Calculated properties

With r²SCAN, we obtain for an O atom (bonded to 2 In, 1 Ga and 1 Zn; 3.38 Å from the defect) at an O vacancy (charge 0; the missing O was bonded to 3 In; nearest metals In at 1.7 Å, In at 2.1 Å, In at 2.4 Å, Ga at 2.9 Å and Ga at 3.5 Å) in amorphous InGaZnO4 generated with a cooling rate of 3 K/ps (remark: not checked against measurements; a learned potential made the glass; with the core hole its sign may differ) an initial-state chemical shift of the O 1s binding energy from its mean in the defect-free film of 0.37 eV and an initial-state O 1s core-level binding energy shift relative to the same atom in the defect-free structure of 0.19 eV.
Calculations on an adlayer of (CH3)3CN on Mo/N-terminated β-Mo2N(001) (1.62 nm² cell) with rev-vdW-DF2 (remark: not checked against measurements; a forced packing, past saturation) yield a coverage-dependent average formation energy per adsorbate, θ = 4.3 nm⁻², relative to CH4, NH3 and H2 in the gas phase of 2.33 eV.
Calculations on the aqueous conversion of [Ce(HO2)(OH)(H2O)5]⁺ (distorted dodecahedral, doublet, ligand bound by 1 O and 1 OH, protonated at coordinated O) to [Ce(HO2)(OH)(H2O)4]⁺ (pentagonal bipyramidal, doublet, ligand bound by 1 O and 1 OH, protonated at coordinated O) (balanced by liquid water; ligand, in any protonation state: peroxide) with ωB97M-V/SMD//B3LYP-D4 with no outer waters (remark: not checked against measurements) yield a standard-state Gibbs free energy change (25 °C) of -7.0 kJ/mol.
Calculations on a Zr atom (in C8H25N4Zr; bonded to 4 N, and to O of the surface) of reacted Zr(NMe2)4 (turned into C8H25N4Zr (with H from the slab, on O)) on Si(100)-(2×1), with one OH and one H on each dimer, and every OH on the same side of the row (coverage 0.85 per nm²) with r²SCAN on r²SCAN+rVV10 geometries (remark: other products may be lower; less sure, as electrons probably drifted into a level that the hole pulls down) yield a Bader charge of Zr with the core hole (hole charge included) of 2.38 e and a gain in QTAIM electron population of the adsorbate due to the core hole (exaggerates the charge transfer) of 0.28.
With r²SCAN+rVV10, we obtain for the reaction Mo(NtBu)2(NMe2)2 → Mo(NtBu)2(NMe2)* + NMe2* (Mo(NtBu)2(NMe2)2 = bis(tert-butylimido)bis(dimethylamido)molybdenum) at a full inhibitor layer of butanethiol (bound by BuSH → C4H9S* + ½ H2; 5.9 per nm²), less one molecule per cell, on clean Mo(110) surface (in-plane cell area 1.54 nm²) (remark: not checked against measurements; a structure isn't fully relaxed; a surface atom is drawn up, over an unknown barrier; from a constrained structure, not a true saddle; its electronic state is in doubt) an E_TS relative to the separated reactants of 5.27 eV, an activation barrier relative to the adsorbed state of 5.98 eV and a ΔE_TS, inhibited minus uninhibited surface, each at its best site of 9.93 eV.
With r²SCAN-D4/SMD//B3LYP-D4 with no outer waters, we obtain for the reaction of [WO2(HPO4)(OH)2(H2O)]²⁻ with H3PO4 in water to give [WO2(HPO4)(H2PO4)(OH)(H2O)]²⁻ and H2O (ligand, in any protonation state: phosphate) (remark: not checked against measurements, and ωB97M-V/SMD's mean absolute error on binding constants is 8.1 log units) a logarithmic equilibrium constant log K at 25 °C of 9.8.
With RPBE, we obtain for interstitial aluminum in PdAl (P2_13) (remark: not checked against measurements; its lowest form is Al on Pd's site plus Pd interstitial) an E_f,eff (300 °C, stoichiometric composition) of 3.41 eV.
With rev-vdW-DF2//r²SCAN+rVV10, we obtain for the reaction N-H* + MoO2Br2 → N-MoO2Br* + HBr at a full inhibitor layer of acetic acid (bound by AcOH + NH2* → C2H3O2* + NH3; 4.3 per nm²) on amorphous Si3N4 with 4.3 NH2 and 4.3 NH per nm² (1.16 nm² cell) (remark: not checked against measurements; its edge-sharing tetrahedra may be unusually reactive; one patch of a glass that a learned potential made; the slab has a lower form) an E_TS relative to the separated reactants of 0.70 eV, an activation barrier relative to the adsorbed state of 1.45 eV, a ΔE_TS, inhibited minus uninhibited surface, each at its best site of 1.45 eV, a ΔE_r for forming the adsorbed products from the non-interacting reactants of 0.16 eV and a reaction energy from the separated reactants to the separated products of 0.10 eV.
With rev-vdW-DF2, we obtain for the coincidence interface of tetragonal MoSi2(110) with two sheets of graphene (near-coincidence match of 4:13 surface cells, in-plane rotation 13.9°, misfit accommodated by straining graphene 2.1% and 1.8%) (remark: the same calculation in r2SCAN missed its lab check; an idealized interface) a W_adh of 0.42 J/m².
With r²SCAN-D4//ωB97X-D3(BJ), we obtain for the gas-phase DEA reaction MoH2Cl4 + e⁻ → MoHCl4⁻ + H (remark: not checked against measurements; the neutral has a lower form) a thermochemical onset at 0 K of -1.76 eV.
Calculations on the gas-phase oxidative addition MoCl4 + CH3OH → MoH(CH3O)Cl4 with ωB97X-D3(BJ) yield a Hirshfeld atomic charge on molybdenum in reactant 1 of 0.61 e, a separation between the O and H atoms of the second reactant's reacting bond of 0.96 Å, a Mayer's bond order for the reacting oxygen-hydrogen bond in the second-listed reactant of 0.98 and a Hirshfeld charge on O in the second reactant of -0.26 e.
Calculations on AlCp adsorbed on Al-terminated RuAl(100) with rev-vdW-DF2 (remark: this method missed its lab check) yield a formation energy (against AlCp(g)) of -0.88 eV and a formation energy w.r.t. Al(s) + CH4(g) + H2(g) of 5.84 eV.
With ωB97M-V without VV10//ωB97X-D3(BJ), we obtain for gaseous InHF (name: fluorohydridoindium) a molecular dipole moment of 3.04 D.
Calculations on a pair made of nitrogen incorporated on the carbon sublattice and boron incorporated on the carbon sublattice in 4H-silicon carbide (4H polytype, charge +1, spin 1/2, on the hexagonal site of C and the quasi-cubic site of C, about C1 symmetry, nucleus: N with 4 Si at 1.89 to 1.91 Å, part of the defect, 3.09 Å from the atom with the most spin) with DD-PBE0 on HSE06 geometries yield a ¹⁴N Fermi contact hyperfine constant of -0.18 MHz, a ¹⁴N anisotropic hyperfine constant b (A∥ = a + 2b) of 0.34 MHz, a quadrupolar coupling constant C_Q for nitrogen-14 of -0.30 MHz and a site spin magnetisation (Voronoi-cell integration) of 0.004 electrons.
Calculations on C2 on the silicon-terminated (021) surface of C49-phase TiSi2 (lattice parameters a < c < b) with r²SCAN+rVV10//rev-vdW-DF2 (remark: the same calculation in rev-vdW-DF2 missed its lab check) yield a formation energy relative to CH4(g) and H2(g) of 3.73 eV.
Calculations on the reaction TaCp(CO)4* + H* → Ta(CO)4* + CpH* on Si-terminated TaSi2(10-12) with rev-vdW-DF2 (remark: this method missed its lab check; the surface itself rearranges; a lower path, on which other bonds change too, may exist; DFT didn't follow the whole path) yield a reaction barrier referenced to the separately adsorbed reactants of 1.58 eV.
Calculations on the vapor-phase elimination of atomic Cl from AsO2Cl to give AsO2 with CCSD(T)//ωB97X-D3(BJ) (remark: not checked against measurements) yield a dissociation energy at 0 K of 2.65 eV.
With r²SCAN+rVV10, we obtain for CF2/Si0.5Ge0.5(100) with OH bonded to the dimer Si and H bonded to the dimer Ge, alternating from side to side along the row (molecular adsorption, coverage 0.82 nm⁻²) (remark: one random arrangement of the alloy; at best metastable, as a reacted form is lower in r2SCAN+rVV10) a Bader charge on the adsorbate (net, positive for electron loss) of -0.33 e and an E_vac(after adsorption) − E_vac(before adsorption) of 0.58 eV.
Calculations on the reaction Ru(C6H6)(chd) → Ru(C6H6)* + chd (with further changes of bonds; Ru(C6H6)(chd) = (benzene)(1,3-cyclohexadiene)ruthenium) on methylated amorphous SiO2 with 2.8 Si-CH3/nm² and 1.4 OH/nm² (model of SiOCH) (in-plane cell area 1.45 nm²) with ωB97M-V//r²SCAN+rVV10 (remark: r2SCAN+rVV10 missed its lab check on barriers; a lower path may exist; one patch of a glass that a learned potential made; other bonds change too; the slab may have a lower form) yield an activation barrier relative to the adsorbed state of 2.33 eV and an E_TS relative to the separated reactants of 1.42 eV.
Calculations on randomly placed P atoms on Ta sites in Ta (Im-3m) (12.0 per 100 lattice sites) with r²SCAN on PBEsol geometries (remark: the lattice partly rebuilt itself on relaxing) yield a density of states at the Fermi level of 0.81 states/(eV atom).
With LAK + defect scattering theory, we obtain for antisite aluminum on the nickel sublattice in Al3Ni (Pnma) (remark: not checked against measurements) a direction-averaged residual resistivity per atomic percent in the dilute limit of 13.0 μΩ cm per at.%.
With LAK on r²SCAN geometries, we obtain for an In atom (neighbours O at 2.01, 2.11, 2.13 and 2.22 Å; nearest metal In at 3.15 Å; 2.02 Å from the defect) at an O vacancy (charge +1; the missing O was bonded to 2 In and 1 Zn; nearest metals Zn at 2.0 Å, In at 2.0 Å, In at 2.0 Å, In at 3.6 Å and Zn at 3.6 Å) in indium zinc oxide (amorphous, 2 In per 1 Zn) (remark: not checked against measurements; a learned potential made the glass; the structure isn't a minimum in HSE06; it may ionize in a larger cell; the isotropic part lacks core polarization; this form is never the stable one in HSE06) an A_iso(¹¹⁵In) of 94.0 MHz, a ¹¹⁵In hyperfine interaction along the principal axis of weakest coupling of 79.0 MHz, a ¹¹⁵In hyperfine coupling tensor principal component (intermediate in magnitude) of 80.0 MHz and a principal hyperfine parameter A_ii of ¹¹⁵In (largest in magnitude) of 122 MHz.
Calculations on cyclo[CCHCHCHCHCH]* + O* → cyclo[CCCHCHCHCH]* + OH* on Ir(211) with rev-vdW-DF2 (remark: not checked against measurements) yield an energy change of the surface reaction, each species adsorbed on its own of 0.32 eV.
With r²SCAN + spin-orbit coupling + Boltzmann transport with a constant mean free path, we obtain for AuCu3-type ScIn3 (Pm-3m) (r2SCAN-optimized geometry) (remark: not checked against measurements) a transverse ordinary magnetoresistance Δρ/ρ_0 (three-axis mean, B × mean free path = 100 T·nm) of 1.5 %, a transverse ordinary magnetoresistance Δρ/ρ_0 (three-axis mean, B × mean free path = 1000 T·nm) of 37 %, an orbital LMR at B × MFP = 100 T nm (mean of three axes) of 1.1 % and an orbital LMR at B × MFP = 1000 T nm (mean of three axes) of 21 %.